When rhombohedral Na7Lu8MgS16 (space group R-3m) is calculated with hybrid DFT (HSE06), the enthalpy of formation is -1.96 eV/atom.

We ran r2SCAN+rVV10 on the (21-30) surface of hexagonal ReB2 (space group P63/mmc) and found that its γ_surf is 4.12 J/m^2.

We ran DFT (r2SCAN) on cubic NbSi31 (space group I-43m) (remark: the magnetic order is undecided) and found that its max. atomic moment is 0.51 μ_B, its magnetisation μ0M is 0.02 T, its Fermi-level spin polarization magnitude is 100 % and its E(lowest non-FM order) − E(FM) is 2 meV per magnetic atom.

When the (013) face of orthorhombic Sc2Au (space group Pnma) is calculated with DFT (LDA), the work function φ is 3.83 eV.